First-principles data

transition-state theory on optB88-vdW//r²SCAN+rVV10 run on amorphous SiO2 with 4.1 OH per nm², carrying the product of O-H* + MoCp2H2 → O-MoH(C5H5)2* + H2, H2 adsorbed, 1.45 nm² cell (remark: not checked against measurements; one patch of a glass that a learned potential made; the precursor's own reaction is doubtful; the slab has a lower form) finished: Arrhenius activation energy of molecular desorption (250 °C) = 0.07 eV, log10 of the rate constant of molecular desorption in s⁻¹ (150 °C) = 12.3, log10 of the rate constant of molecular desorption in s⁻¹ (250 °C) = 12.5, log10 of the rate constant of molecular desorption in s⁻¹ (350 °C) = 12.6, log10 of the rate constant of molecular desorption in s⁻¹ (450 °C) = 12.6